Computed values

Ga₃Al₂AsNP₃ (space group C222₁) ((001) biaxial strain, ε = +0.5%) was studied in PET-MAD-S 1.6 (machine-learned potential), where its volume equals 19 Å³/atom.

CuC₄P₃ (space group Ima2) was studied in HSE06+D3(BJ), where its calculated band gap equals 0.0 eV.

Ru9Al (space group P-6m2) was studied in PBEsol, where its density of states within about 0.2 eV of the Fermi level equals 0.773 states/eV per atom.

Within GW (G0W0 from HSE06), InAlO₃ (space group R3c) ((101̄0) biaxial strain, ε = -3%) is found to have a calculated smallest direct gap of 4.883 eV.

Within PBEsol, ZrTiW₂C₃ (space group Cm) is found to have a formation energy of -0.6 eV/atom.

Within rev-vdW-DF2, Sn₂TiSe₆ (space group P3̄1m) is found to have a density of states within about 0.2 eV of the Fermi level of 0.486 states/eV per atom.

Within vdW-DF2, Gd₂CN₂O₂ (space group P3̄m1) ((0001) biaxial strain, ε = +0.8%) is found to have a largest spin moment on one atom of 6.754 μB.

Y₆ScInN₈ (space group P2/m) was studied in SevenNet-l3i5 (machine-learned potential), where its formation energy equals -1.5 eV/atom.

Sr₂CuAuO₄ (space group C2/m) was studied in HSE06, where its mean distance from the Cu site to its 2 nearest neighbours equals 1.857 Å.

ZnCuHf₂O₆ (space group R3) was studied in r2SCAN (remark: doubtful), where its volume equals 11 Å³/atom.

Within SevenNet-l3i5 (machine-learned potential), Ni₆Al₅Si (space group Cmmm) is found to have a formation energy of -0.6 eV/atom.

Within M06-HF, C₆H₆N₂O₄S (space group Cc) (at 4.5 GPa) is found to have a calculated smallest direct gap of 8.973 eV.